Simulation summary

r2SCAN+rVV10 gives Ba2Sb3 (P21/c) a per-atom electron population of the occupied Ba(5p) states of 6.0, a barycentre of the filled part of the Ba 5p band referenced to the valence band edge E_v of -13.56 eV, a per-atom electron population of the occupied Sb(5s) states of 1.8, a barycentre of the filled part of the Sb 5s band referenced to the valence band edge E_v of -8.69 eV, a per-atom electron population of the occupied Sb(5p) states of 4.0 and a barycentre of the filled part of the Sb 5p band referenced to the valence band edge E_v of -1.92 eV.

DFT (r2SCAN) gives Ta2Rh4Zn3 (C2/m) a real relative permittivity (n² − k²) at 633 nm of 9.0 and an ε_2 at 633 nm of 25.

DFT (r2SCAN) gives Ca3NiGa3Ge2 (P-62m, #189) an average Bader charge of Ca of 1.33 e, an average Bader charge of Ni of -0.73 e, an average Bader charge of Ga of -0.21 e and an average Bader charge of Ge of -1.32 e.

DFT (r2SCAN) gives Ho2RuB6 (Pbam, #55) a L* of 74, a CIE 1976 a* coordinate of -1, a CIE 1976 b* coordinate of 1 and a CIELAB chroma C* of 2.

DFT (r2SCAN) gives RbTiIO6 (P312, #149) a Ti quadrupolar coupling magnitude of 11.9 MHz, a Ti NQR frequency ν_NQR (highest line) of 2.56 MHz, an electric field gradient V_zz at I of 0.33 ×10²¹ V/m², an asymmetry parameter of the electric field gradient at I of 0.00, an I quadrupolar coupling magnitude of 5.53 MHz and an I NQR frequency ν_NQR (highest line) of 1.66 MHz.

DFT (r2SCAN) predicts that La3Ir2 (R-3c, #167) has a volume-normalised absorption cross-section of a small spherical particle in water over 400–700 nm of 12 μm²/μm³ and a volume-normalised absorption cross-section of a small spherical particle in water over 700–1350 nm of 6.8 μm²/μm³.

r2SCAN+rVV10 gives SbP2 (C2/m, #12) a single-crystal elastic constant C11 of 39.2 GPa, a single-crystal elastic constant C12 of -2.0 GPa, a single-crystal elastic constant C13 of 11.3 GPa, a single-crystal elastic constant C22 of 183 GPa, a single-crystal elastic constant C23 of 11.3 GPa and a single-crystal elastic constant C33 of 58.5 GPa.

DFT (r2SCAN) predicts that TiTa2P (Cmcm, #63) has a single-crystal elastic constant C11 of 301 GPa, a single-crystal elastic constant C12 of 121 GPa, a single-crystal elastic constant C13 of 142 GPa, a single-crystal elastic constant C22 of 329 GPa, a single-crystal elastic constant C23 of 140 GPa and a single-crystal elastic constant C33 of 345 GPa.

DFT (r2SCAN) gives Ti2VMo2 (R-3m, #166) an average volume per atom of 15.4 A^3/atom.

DFT (r2SCAN) predicts that MnPd6In5 (Cmmm) has an average volume per atom of 17.1 A^3/atom.

hybrid DFT (HSE06) predicts that NaCaCeF6 (P3, #143) has a calculated smallest valence-to-conduction band separation at the same k-point of 4.83 eV.

r2SCAN+rVV10 predicts that PdTeBr2 (P-1, #2) has an avg. Bader vol. (Pd) of 18.4 Å^3, an avg. Bader vol. (Te) of 25.5 Å^3 and an avg. Bader vol. (Br) of 31.7 Å^3.

r2SCAN+U+rVV10 predicts that RbVSbI6 (P312, #149) has a V quadrupolar coupling magnitude of 0.152 MHz, a V NQR frequency ν_NQR (highest line) of 0.033 MHz, an electric field gradient V_zz at Sb of 0.88 ×10²¹ V/m², an asymmetry parameter of the electric field gradient at Sb of 0.18, a Sb quadrupolar coupling magnitude of 11.6 MHz and a Sb NQR frequency ν_NQR (highest line) of 3.45 MHz.

DFT (r2SCAN) predicts that SrLa2Cu2O6 (I4/mmm) has a bandgap pressure coefficient α_P of 0.6 meV/GPa, a calculated volume deformation potential of the band gap a_V of -0.09 eV, a calculated V(∂E_g^dir/∂V) of -1.18 eV, a d ln μ/d ln V of the magnetic moment μ of 0.34 and a B of 141 GPa.

r2SCAN+U shifted to the HSE06 gap gives CoAu2F8 (P21/c) a n(0) of 1.78, an optical permittivity ε_opt of 3.17, an index of refraction n for 589 nm light of 1.85, a birefringence in the long-wavelength limit of 0.294, a birefringence Δn at 589 nm of 0.346 and an Abbe number V_d of 12.

r2SCAN+rVV10 predicts that Ti3Te4 (P63/m) has an avg. Bader vol. (Ti) of 11.6 Å^3 and an avg. Bader vol. (Te) of 35.7 Å^3.

DFT (r2SCAN) gives MnFe3 (P63/mmc, #194) an unscreened intraband plasma energy of 3.04 eV, a minimum unscreened ħω_p over polarizations of 2.81 eV, a lowest plasmon energy ħω_pl of 13.59 eV, a solar absorptance α_s (opaque) of 38 %, a luminous transmittance of a 10 nm thick film of 14 % and a spectral width of the indefinite-permittivity range of 0.00 eV.

DFT (r2SCAN) predicts that Y3NiSi3 (Imm2) has a worst-axis ρ_0λ of 47.0 ×10⁻¹⁶ Ω m² and a spin polarization P of the electric current of 31 %.

r2SCAN+U gives FeAs2O4 (P42/mbc, #135) an average volume per atom of 14.6 A^3/atom.

r2SCAN+rVV10 gives K3La2PuS6 (C2/m, #12) a per-atom electron population of the occupied Pu(5f) states of 5.3, a barycentre of the filled part of the Pu 5f band referenced to the valence band edge E_v of -0.54 eV, a per-atom electron population of the occupied S(3p) states of 4.9 and a barycentre of the filled part of the S 3p band referenced to the valence band edge E_v of -2.48 eV.

DFT (r2SCAN) gives Cs3HSe2O8 (C2/m, #12) a bulk-to-shear modulus ratio of 2.14, a longitudinal sound velocity v_L of 2.92 km s⁻¹, a transverse sound velocity of 1.57 km s⁻¹, a Debye velocity of 1.75 km s⁻¹, a Debye temp. of 193 K and a minimum lattice thermal conductivity κ_min of 0.46 W/m·K.

r2SCAN+rVV10 predicts that Rb2U2ZrSe6 (C2/m, #12) has a heat of formation of -1.61 eV atom⁻¹.

DFT (r2SCAN) predicts that La2Ni2Ga3 (C2/m, #12) has a real relative permittivity (n² − k²) at 633 nm of -1.1 and an ε_2 at 633 nm of 20.

DFT (r2SCAN) predicts that VCrRhIr (Pmmm) has a magnitude of the spin contribution to the chromium magnetic moment in the presence of SOC of 2.63 μB.

r2SCAN+rVV10 predicts that BiAs3 (R-3m, #166) has a plasma frequency of 2.05 eV, a root-mean-square Fermi velocity of 5.85 ×10⁵ m/s, a ρ·λ of 73.0 ×10⁻¹⁶ Ω m², a plasma frequency along the direction where it is lowest of 2.03 eV, a ħω_p (max) of 2.09 eV and an electrical resistivity times electron mean free path (ρ·λ) for transport along the best axis of 71.1 ×10⁻¹⁶ Ω m².

DFT (r2SCAN) gives Cs4Mg3F10 (Cmce, #64) a bandgap pressure coefficient α_P of 144 meV/GPa, a calculated volume deformation potential of the band gap a_V of -5.68 eV, a calculated V(∂E_g^dir/∂V) of -5.82 eV and a B of 39.6 GPa.

DFT (r2SCAN) predicts that Na6BaO4 (P42/nmc, #137) has an electron effective mass m* of 0.42 m_0.

r2SCAN shifted to the HSE06 gap predicts that KNpVO6 (C2, #5) has a photon energy hν at the 1 per micron onset of direct absorption of 4.93 eV, a calculated absorption threshold measured from the band-gap energy of 1.29 eV, a photon energy hν at the 10 per micron onset of direct absorption of 5.29 eV, a direct absorption coefficient at 589 nm of 0.00 per μm and a theoretical maximum power conversion efficiency of a 0.5 μm thick solar cell from direct absorption of 0.1 %.

DFT (r2SCAN) predicts that BaScGe (P4/nmm, #129) has an average interband ε₂ between 800 and 2500 nm of 11.

DFT (r2SCAN) predicts that ordered Ta1.5Nb0.5Mn (P4/mmm, #123) has an imaginary part of the dielectric constant due to interband transitions at 3 eV of 23 and an imaginary part of the dielectric constant due to interband transitions at 5 eV of 14.

DFT (r2SCAN) gives Hf4Ni2AsP (Pm, #6) an average volume per atom of 16.6 A^3/atom.

DFT (r2SCAN) predicts that Zr6RhZn (R-3, #148) has an average Bader charge of Zr of 0.63 e, an average Bader charge of Rh of -2.38 e and an average Bader charge of Zn of -1.38 e.